First-principles data

[HSE03] ceria (cerium(IV) oxide), La substituting for Ce, sublattice concentration 1/8 (remark: doubtful): cell spin magnetic moment = 0.250 Bohr magnetons, largest local magnetic moment (spin contribution) = 0.019 Bohr magnetons